Calculated properties

r2SCAN+rVV10 run on hydrogen-passivated silicon (110) surface, reaction SiH2(g) + H* → SiH3* (insertion in a surface bond) at a surface Si atom, 1.25 nm² cell finished: length of the new Si-Si bond in the product = 2.36 Å, length of the new Si-H bond in the product = 1.48 Å